Computed values

gaseous NiMe2 (name: dimethylnickel) was studied in ωB97M-V without VV10//ωB97X-D3(BJ) (remark: a ground state's spin is unsure), where its electric dipole moment equals 1.35 D.
O2_ads → 2 O_ads on MoSi2(112) (tetragonal, Si-terminated, O precoverage 12.1 nm⁻²) (lateral cell area: 1.24 nm²) was studied in rev-vdW-DF2 (remark: this method missed its lab check on clean surfaces' barriers; the surface itself rearranges; the layer rearranges into a higher form than its reference, and a lower one may exist; the layer has a lower arrangement that the search missed; may include a further rebuilding of the surface; the path may rise further; only an estimate, as no saddle converged), where its reverse activation energy relative to the separately adsorbed products equals 4.06 eV.